Calculated properties

MoSSe (space group #187), point defect Ta_Mo (next to 6 Se), site fraction 1/8
functional: rev-vdW-DF2
energy of substitution: -0.07 eV